First-principles data

formula  symmetry  functional  remark  maximum dynamically screened moment of a d shell in the paramagnetic state [μB]  largest equal-time local magnetic moment of any d shell [μB]
Hf2MnCo3  P63/mmc  PBEsol+DMFT  not the ground state  1.814  2.623
NaLiMnI4  I-4  PBEsol+DMFT  -  4.861  4.875